Computed values

With SevenNet-0 (machine-learned potential), we obtain for hexagonal Zr4GaAlC2 (space group P-6m2) a polycrystalline shear modulus in the Voigt-Reuss-Hill approximation of 43.50 GPa, a Young's modulus (Voigt–Reuss–Hill average) of 116.4 GPa, a second-order elastic constant C11 of 168.9 GPa, a second-order elastic constant C12 of 79.92 GPa, a second-order elastic constant C13 of 99.85 GPa and a second-order elastic constant C33 of 185.2 GPa.